{"compound": "amorphous SiBCN with 8% H (modelled as Si28B24N54C8H10)", "system": "reaction B-N + NH3 → B-NH2 + H-N of one molecule with one B-N bond, at one 1.51 Å bond picked for a low product, with the attacked B bonded to 3 N, and the leaving N to 1 B and 2 Si at angles of 96° and 105° to the bond, in the product", "method": "r2SCAN+rVV10", "remark": "the glass is a bond-switching model", "distance between the attacked B and the leaving N [Å]": 3.45, "distance from the molecule-derived N to the attacked B site [Å]": 1.41, "separation between the incoming molecule's N and the transferred H [Å]": 4.59, "separation between the departing nitrogen and the hydrogen being transferred [Å]": 1.01}